[DFT-HSE06] MoF3 (Cmmm): formation energy per atom = -2.50 eV/atom
[DFT-r2SCAN] Li8Bi2O7 (Cm): formation energy per atom = -1.78 eV/atom
[r²SCAN+rVV10] Si2NF5 (P21): formation energy per atom = -2.95 eV/atom
[DFT-r2SCAN] NbTcB (P-62m): formation energy per atom = -0.62 eV/atom
[r²SCAN+U] FeMoO3 (R3c): formation energy per atom = -1.80 eV/atom
[r²SCAN+U] Mn4NI5 (I-4): formation energy per atom = -0.63 eV/atom
[DFT-r2SCAN] BaLaCu2O6 (P4/mmm): formation energy per atom = -1.90 eV/atom
[DFT-r2SCAN] Li2Sr6Cr2ON8 (P-1): formation energy per atom = -1.24 eV/atom